Computed values

C (space group Fd-3m), Hg on C's site, charge -1, spin 1/2, about C3v symmetry, nucleus: C with 4 C at 1.54 to 1.57 Å, 4.7 Å from the atom with the most spin, mean of 3 alike by DD-PBE0 on HSE06 geometries => ¹³C isotropic hyperfine parameter a_iso 7.74 MHz, anisotropic ¹³C HFC A_aniso (A∥ = A_iso + 2A_aniso) 0.63 MHz, local spin population from Voronoi analysis 0.006 electrons
4H-silicon carbide (space group P63mc, hexagonal), (S(C)–Ti(Si)) defect complex, 4H polytype, charge 0, spin 1, on the quasi-cubic site of C and the quasi-cubic site of Si, about C3v symmetry, nucleus: C with 4 Si at 1.87 to 1.89 Å, 4.06 Å from the atom with the most spin, mean of 6 alike by DD-PBE0 on HSE06 geometries => ¹³C isotropic hyperfine parameter a_iso 6.85 MHz, anisotropic ¹³C HFC A_aniso (A∥ = A_iso + 2A_aniso) 0.46 MHz, local spin population from Voronoi analysis 0.009 electrons